* Sr(N3)2 (Fddd): r²SCAN static k value 6.1; vs experimental value: static permittivity 8.3
* Ba2Sr(BO3)2 (C2/m), holes: HSE06 + spin-orbit coupling S (900 K, doping 1e+18 cm⁻³) 825 μV K⁻¹, S (900 K, doping 1e+19 cm⁻³) 627 μV K⁻¹, S (900 K, doping 1e+20 cm⁻³) 429 μV K⁻¹, S (900 K, doping 1e+21 cm⁻³) 234 μV K⁻¹
* Sr6PN2F3 (C2/m): r²SCAN (remark: has imaginary modes; without LO-TO splitting) highest phonon wavenumber at q = 0 (without LO–TO splitting) 381 cm⁻¹
* AgBiOS (P4/nmm): HSE06 + spin-orbit coupling conductivity-to-relaxation-time ratio (undoped, a direction, 600 K) 0.00016 ×10¹⁸ per Ω m s, conductivity-to-relaxation-time ratio (undoped, a direction, 900 K) 0.011 ×10¹⁸ per Ω m s, intrinsic σ/τ along c at 600 K 7.5e-05 ×10¹⁸ per Ω m s, intrinsic σ/τ along c at 900 K 0.0043 ×10¹⁸ per Ω m s
* Li3LaAs2 (P-3m1), for T = 600 K: r²SCAN percentage ratio of third-order to harmonic forces under classical thermal sampling 26, four-phonon percentage of the total scattering rate of heat-carrying phonons 23, wave-like tunneling share of κ_L in percent 15
* Li2Ti3O7 (P21/m), holes: HSE06 + spin-orbit coupling (remark: The holes are so heavy that they may hop rather than move in bands, which the calculation assumes) S (300 K, doping 1e+18 cm⁻³) 765 μV K⁻¹, S (300 K, doping 1e+19 cm⁻³) 567 μV K⁻¹, S (300 K, doping 1e+20 cm⁻³) 370 μV K⁻¹, S (300 K, doping 1e+21 cm⁻³) 180 μV K⁻¹
* CaScIrO6 (P-31c), for T = 300 K: r²SCAN phonon frequency below which 50% of the heat is carried 56 cm⁻¹, phonon frequency below which 90% of the heat is carried 136 cm⁻¹
* EuDy2S4 (Pnma): r²SCAN average on-site force constant of Eu 64 N/m, average on-site force constant of Dy 137 N/m, average on-site force constant of S 105 N/m
* Ba3CaSi2 (Ibam), for T = 300 K: r²SCAN κ_ph 1.1 W m-1 K-1, monoisotopic lattice thermal conductivity 1.1 W m-1 K-1, lattice thermal conductivity at a grain size of 100 nm 0.89 W m-1 K-1, phonon thermal diffusivity 1.1 mm²/s, volumetric heat capacity at constant volume 1.07 MJ/(m³ K), heat-capacity-weighted anharmonic phonon linewidth as a percentage of frequency 2.5
* Ba2ZnReO6 (Fm-3m): r²SCAN (remark: has imaginary modes; may be too low, without LO-TO splitting) frequency of the highest phonon mode 790 cm⁻¹
* LuTaO4 (I41/a): r²SCAN (remark: without LO-TO splitting) highest phonon wavenumber at q = 0 (without LO–TO splitting) 816 cm⁻¹
* Rb3PtH5 (P4/mbm), n-type carriers: HSE06 + spin-orbit coupling S (300 K, doping 1e+18 cm⁻³) -624 μV K⁻¹, S (300 K, doping 1e+19 cm⁻³) -426 μV K⁻¹, S (300 K, doping 1e+20 cm⁻³) -233 μV K⁻¹, S (300 K, doping 1e+21 cm⁻³) -71 μV K⁻¹
* Zr2IrSi2 (P4/mbm): PBEsol + spin-orbit coupling Eliashberg coupling constant λ 0.36, proportion of the total e-ph coupling strength λ carried by the three lowest-lying branches 25 %, superconducting critical temperature T_c 0.15 K, superconducting Tc from anisotropic theory 0.21 K, McMillan superconducting critical temperature 0.17 K, superconducting transition temperature from the Allen–Dynes formula 0.17 K
* Ba3MnUS6 (R-3c): r2SCAN+rVV10 average on-site force constant of Ba 73 N/m, average on-site force constant of Mn 71 N/m, average on-site force constant of U 190 N/m, average on-site force constant of S 89 N/m
* Y4ZnS3 (I4/mmm): r²SCAN Eliashberg coupling constant λ 0.18, proportion of the total e-ph coupling strength λ carried by the three lowest-lying branches 14 %, superconducting critical temperature T_c 0.00 K, superconducting Tc from anisotropic theory 0.00 K, phonon-enhanced Sommerfeld coefficient 6.6 mJ/(K² mol of formula units), sum of the spin-up and spin-down DOS at the Fermi energy 0.29 per eV per atom
* TiVO3 (R3c), at 300 K: r2SCAN+U ω at 50% κ_ph accumulation (100 nm grains) 136 cm⁻¹, ω at 90% κ_ph accumulation (100 nm grains) 265 cm⁻¹
* Mg3ZnO4 (P-43m), for T = 600 K: r²SCAN median heat-carrier MFP 24 nm, thermal-conductivity-weighted median phonon group velocity 4.3 km/s, τ_median of heat-conducting phonons 6.2 ps
* L12 TaRh3: r²SCAN ħΩ_p 5.6 eV, Fermi velocity v_F (rms) 0.62 ×10⁶ m/s, logarithmic moment ω_ln of the Eliashberg function 21 meV, α²F(ω)/ω-weighted RMS phonon energy 22 meV, product λ⟨ω²⟩ of electron-phonon coupling strength and mean-square phonon energy 110 meV², phonon energy at which the cumulative electron-phonon coupling λ(ω) reaches half its total 22 meV
* Na3BaSr2Sb3 (Amm2), for T = 300 K: r2SCAN+rVV10 ω at 50% κ_ph accumulation (100 nm grains) 50 cm⁻¹, ω at 90% κ_ph accumulation (100 nm grains) 93 cm⁻¹
* Sc2CrIr5B2 (P4/mbm): r²SCAN one-dimensional rms displacement of Sc atoms at 0 K 0.042 Å, one-dimensional rms displacement of Cr atoms at 0 K 0.038 Å, one-dimensional rms displacement of Ir atoms at 0 K 0.027 Å, one-dimensional rms displacement of B atoms at 0 K 0.058 Å
* K2Fe(SO4)2·2H2O (P-1): r2SCAN+U (remark: without LO-TO splitting) highest phonon wavenumber at q = 0 (without LO–TO splitting) 3629 cm⁻¹
* Cu2GaAlSe2S2 (C2), valence-band holes: r2SCAN + spin-orbit coupling maximum power factor divided by relaxation time at 300 K with a Seebeck coefficient magnitude of at least 100 μV/K 14 ×10¹⁰ W/(m K² s)
* ErAgS2 (I41md), n-type carriers: HSE S (600 K, doping 1e+18 cm⁻³) -420 μV K⁻¹, S (600 K, doping 1e+19 cm⁻³) -229 μV K⁻¹, S (600 K, doping 1e+20 cm⁻³) -90 μV K⁻¹, S (600 K, doping 1e+21 cm⁻³) -90 μV K⁻¹
* SrCaLaBiO6 (Pc): r²SCAN max. EO coefficient r_ij 3.97 pm/V, largest product of the cubed refractive index and the Pockels coefficient 34.2 pm/V, maximum n³r/ε with ε along the applied field 1.63 pm/V
* Hf2Al (I4/mcm): PBEsol + spin-orbit coupling ħΩ_p 3.5 eV, Fermi velocity v_F (rms) 0.32 ×10⁶ m/s, sum of the spin-up and spin-down DOS at the Fermi energy 0.91 per eV per atom, Eliashberg coupling constant λ 0.55, transport electron-phonon coupling constant 0.58, phonon energy at which the cumulative transport electron-phonon coupling reaches half its total 10 meV
* Ag3PS4 (P-43n): r²SCAN (remark: signs depend on the cell's orientation) linear electro-optic coefficient r41 -3.63 pm/V
* YBO3 (R-3c): r²SCAN specific heat at constant volume at 298 K 0.550 J g⁻¹ K⁻¹
* GaSnIrS2 (Cm): r²SCAN (remark: signs depend on the cell's orientation) linear electro-optic coefficient r11 -4.26 pm/V, linear electro-optic coefficient r21 -2.14 pm/V, linear electro-optic coefficient r62 -2.02 pm/V, linear electro-optic coefficient r23 1.78 pm/V, linear electro-optic coefficient r31 -1.59 pm/V, linear electro-optic coefficient r53 -1.59 pm/V
* D019 WCo3 (P63/mmc): r²SCAN average linear TEC at T = 1000 K 9.5 ppm/°C, average linear TEC at T = 1300 K 9.5 ppm/°C
* 1T-HfS2, n-type carriers: HSE06 + spin-orbit coupling maximum power factor divided by relaxation time at 300 K with a Seebeck coefficient magnitude of at least 100 μV/K 31 ×10¹⁰ W/(m K² s)
* BaRu2Ge2 (Fddd): r²SCAN ħΩ_p 1.7 eV, Fermi velocity v_F (rms) 0.26 ×10⁶ m/s, sum of the spin-up and spin-down DOS at the Fermi energy 0.33 per eV per atom, Eliashberg coupling constant λ 0.20, transport electron-phonon coupling constant 0.20, phonon energy at which the cumulative transport electron-phonon coupling reaches half its total 14 meV
* Ge4Te3Se (R3m): r²SCAN rate of change of band-gap energy with temperature at 300 K -0.11 meV/K, zero-point renormalization of the band gap -19 meV, band gap renormalization at 300 K -43 meV, temperature-induced bandgap shift from 0 K to 300 K -24 meV, orientationally averaged clamped-ion permittivity 36.10